Simulation summary

GaCuMn (space group #187), (11-20) surface plane, d_slab = 6.1 Å / r2SCAN / average DOS within approximately ±0.2 eV of the Fermi level: 0.457 states/eV per atom / spin polarization near the Fermi level: -38.37 % / largest local magnetic moment (spin contribution): 3.847 μ_B
AlZn2PdPt2Ti3 (space group #38) / HSE06 / average DOS within approximately ±0.2 eV of the Fermi level: 0.442 states/eV per atom
IrRh2Ni2Al5 (space group R3m) / r2SCAN / average DOS within approximately ±0.2 eV of the Fermi level: 0.432 states/eV per atom
Ni7Zn3 (space group C2/m) / HSE12s (remark: doubtful: the run may have ended in a false, metastable or unconverged electronic or spin state) / average DOS within approximately ±0.2 eV of the Fermi level: 0.263 states/eV per atom / spin polarization near the Fermi level: -20.46 %
NiPtCo3Fe5 (space group #99), (110) surface plane, d_slab = 3.8 Å / r2SCAN / average DOS within approximately ±0.2 eV of the Fermi level: 0.634 states/eV per atom / spin polarization near the Fermi level: -55.64 % / largest local magnetic moment (spin contribution): 3.302 μ_B
L21 InCu2Sm / PBEsol+SOC (remark: not the ground state) / average DOS within approximately ±0.2 eV of the Fermi level: 2.670 states/eV per atom
NiIrBaSi2 (space group #119), (100) surface plane, d_slab = 8.0 Å / r2SCAN / average DOS within approximately ±0.2 eV of the Fermi level: 0.495 states/eV per atom
ScSrAs (space group #129) / OFR2 / average DOS within approximately ±0.2 eV of the Fermi level: 0.817 states/eV per atom
ordered W0.5Mo0.5, film, in (111) orientation,, thickness ~7 Å, Nb replacing the outermost W atoms / HISS / average DOS within approximately ±0.2 eV of the Fermi level: 0.341 states/eV per atom
In4BaSb2 (space group #12), (010) surface plane, d_slab = 12.7 Å / PBEsol / average DOS within approximately ±0.2 eV of the Fermi level: 0.412 states/eV per atom
AlGa2Ru3 (space group #65), (010) surface plane, d_slab = 19.0 Å / LDA / average DOS within approximately ±0.2 eV of the Fermi level: 0.957 states/eV per atom
CuY2Te (space group #63), (110) surface plane, d_slab = 7.9 Å / HSE06 / average DOS within approximately ±0.2 eV of the Fermi level: 0.766 states/eV per atom
Ru2Y4Mg3 (space group #10), (110) surface plane, d_slab = 10.2 Å / AM05 / average DOS within approximately ±0.2 eV of the Fermi level: 0.777 states/eV per atom
Pt2Fe (space group #139) / LDA / average DOS within approximately ±0.2 eV of the Fermi level: 0.819 states/eV per atom / average Fermi velocity: 4.652 10⁵ m/s / spin polarization near the Fermi level: -15.36 % / largest local magnetic moment (spin contribution): 2.921 μ_B
Zr3O, film, in (11-20) orientation,, thickness ~11 Å, Sn replacing the outermost Zr atoms / PBEsol / average DOS within approximately ±0.2 eV of the Fermi level: 0.581 states/eV per atom
CuMn4O8 (space group #12), (100) surface plane, d_slab = 11.3 Å / PBEsol / average DOS within approximately ±0.2 eV of the Fermi level: 0.322 states/eV per atom / spin polarization near the Fermi level: -51.83 % / largest local magnetic moment (spin contribution): 3.324 μ_B